Simulation summary

In2Ga3P4As in Imm2, (100) surface, 6.0 Å film by DFT (r2SCAN) -> electron affinity 4.80 eV
orthorhombic YTaN2O (100) in No. 62, thickness t = 8.5 Å by hybrid DFT (HSE06) -> electron affinity 3.27 eV